Computed values

## amorphous gallium zinc oxide with an atomic Ga:Zn ratio of 2:1, O atom (bonded to 1 Ga and 2 Zn; 3.78 Å from the defect) at an O vacancy (charge 0; the missing O was bonded to 2 Ga and 1 Zn; nearest metals Ga at 1.5 Å, Ga at 1.6 Å, Zn at 3.3 Å, Ga at 3.3 Å and Ga at 3.5 Å)
DFT-r2SCAN results
remark: not checked against measurements; a learned potential made the glass; with the core hole its sign may differ
O 1s binding energy shift without final-state effects, relative to the O average in the defect-free film: -0.33 eV
O 1s BE shift (initial state only, same atom, defective minus pristine): -0.09 eV

## thermal ALD of MoSi2 films on a (10-11)-oriented, Si-terminated hexagonal MoSi2 substrate by successive exposures to MoOCl4 and SiH3Cl, doses: 10 Pa for 2 s then 100 Pa for 10 s, with 5 s purges
a mean-field microkinetic model on optB88-vdW//rev-vdW-DF2 (worse than guessing on published processes) results
remark: this model missed its lab check; some by-products' volatility is assumed; saturation is unsure, as dense layers rebuild the surface; a dose's limit may be the assumed depth at some temperatures
lowest deposition temperature within the ALD window, scanned from 50 to 400 °C: 375 °C
maximum ALD window temperature in a 50–400 °C scan: 400 °C

## 4H-silicon carbide [P63mc, no. 186], complex of silicon-site titanium and silicon-site magnesium (Ti_Si–Mg_Si), 4H polytype, charge -2, C1 symmetry, local vibrational mode: the 5th highest of 5, mostly of atoms other than the defect's Mg, in a phonon gap
DFT-r2SCAN results
remark: its lab check passed, but had no case like this
harmonic wavenumber ν̃: 679 cm-1
vibrational frequency in the harmonic approximation with magnesium-26 rather than magnesium-24 in the defect center: 678 cm-1
ω_harm (one ¹²C → ¹³C, 2.08 Å from defect Mg): 663 cm-1

## alpha-alumina, complex of the oxygen vacancy and aluminum-site yttrium (V_O–Y_Al), net spin 1 μB at charge +3 and 0 μB at charge +2
DD-r2SCAN results
remark: such values missed their lab check
emission FWHM at 0 K for electron capture in charge state +3: 0.82 eV